Simulation summary

With r2SCAN meta-GGA, we obtain for InSr2N (Cmcm) a width of the hyperbolic range of photon energy of 1.20 eV, a chroma C* of 10, a lightness L* of 67, a redness a* of 7, a yellowness b* of -7 and a least plasma energy over polarisations of 0.80 eV.